First-principles data

crystal; space group; system; functional; remark; result
clean Si(001)-2×1 with one P atom at the nearest top-layer site of the same type, not bonded to the site; -; reaction SiH2Cl2(g) → SiHCl2* + H* (dissociative adsorption) at the two atoms of one dimer (bare Si and bare Si), 2.36 nm² cell; r2SCAN+rVV10; -; "d(Si-Si) of the new bond, product 2.33 Å; length of the newly formed H-Si bond in the product 1.49 Å"
dissociative electron ionisation of an isolated SiOBr2 molecule giving neutral SiBr2, O⁺ and 2 outgoing electrons; -; -; CCSD(T)//ωB97X-D3(BJ); not checked against measurements; thermochemical threshold at 0 K 18.96 eV
monoclinic ZrO2; P21/c; interstitial H, net spin 1 μB at charge 0 and 0 μB at charge -1, in a metastable form at charge 0; HSE06 hybrid DFT; one charge is never the lowest (negative U); "acceptor ionization energy (-/0) 2.56 eV; transition level ε(-/0) measured down from the CBM 2.73 eV"
beta-Ga2O3; C2/m; C on O's site, on the O site with 3 Ga neighbours at a mean 1.91 Å, net spin 1 μB at charge +3 and 0 μB at charge +2, in a metastable form at charge +3; HSE06 hybrid DFT; "it has rearranged away from the named sites; one charge is never the lowest (negative U); such barriers missed their lab check, and real ones can be far lower"; Marcus barrier for electron capture in charge state +3 0.25 eV
Ir(111)-(2×2)-O (θ = 1/4, fcc sites); -; "F atom (in C2F3O2; bonded to C; one of 3 alike) of reacted CF3COOH (split into C2F3O2 (on Ir) and H (on O)), coverage 0.98 per nm²"; PBEsol ΔSCF on r2SCAN+rVV10 geometries; "its lab check passed, but had no case like this; other products may be lower"; F 1s XPS peak position on a Fermi-referenced binding-energy scale calibrated with one measured line 687.52 eV
wurtzite GaN with Li on 4.17% of the cation sites and Si on 8.33% of the cation sites; -; stress-free, one quasi-random Ga42Si4Li2N48 cell; r2SCAN+rVV10; this method missed its lab check; "electronic dielectric constant in the basal plane 5.25; ε_∞,∥ 5.40"
reaction Ru(C2H5)Cp(CO)2* → RuCp(CO)2* + C2H5* on Ru(10-11); -; -; harmonic transition-state theory on rev-vdW-DF2; "this method missed its lab check on barriers; further bonds break past the saddle"; "log10 k_f(200 °C) in s⁻¹ 7.1; log10 k_f(300 °C) in s⁻¹ 8.3; log10 k_f(400 °C) in s⁻¹ 9.1; log10 k_b (s⁻¹ per site, unit coverages) at 300 °C -5.6; log10 of the reaction probability per incident gas molecule at 300 °C 0.0"
indium phosphide; -; P self-interstitial, charge +2, spin 1/2, about C3v symmetry, nucleus: In with 4 P at 2.55 to 2.57 Å, 5.76 Å from the atom with the most spin; DD-PBE0 on HSE06 geometries; this charge is never the stable one; integrated spin magnetization in the atom's Voronoi volume 0.011 electrons
the gas-phase dissociative electron attachment e⁻ + CHF2I → CHFI + F⁻; -; -; PBE0-D3(BJ)//ωB97X-D3(BJ); not checked against measurements; thermochemical threshold at 0 K 1.62 eV
fragmentation of gaseous SnF(OH)3 into SnF(OH)2 and OH⁻ upon electron capture; -; -; ωB97M-V//ωB97X-D3(BJ); not checked against measurements; thermochemical threshold at 0 K 1.98 eV
H_O in a-InGaO (In:Ga = 1:1); -; charge +1, with H bonded to In at 1.82 Å, In at 2.10 Å, and 2.61 Å from the nearest O; r2SCAN meta-GGA; "a learned potential made the glass; this method's wavenumbers just missed their lab check"; "largest harmonic wavenumber of the hydrogen vibrations 1477 cm⁻¹; Bader atomic charge of H -0.45 e"
Be dopant on the Al sublattice at the (11-20)-plane 180° domain wall in wurtzite AlN; -; the armchair inversion boundary, charge -1, one defect per 107 Å² of wall, wall moving held flat; r2SCAN on r2SCAN+rVV10 geometries; "not checked against measurements; uncorrected for its images' field, which can attract the wall"; "ΔE‡ of the domain-wall step through the defect, easier direction 1.938 eV; E_b (wall step through the defect, harder direction) 1.938 eV; E_a for domain-wall motion past the defect (overall, easy direction) 2.176 eV; overall DW propagation barrier across the defect site (harder direction) 2.195 eV"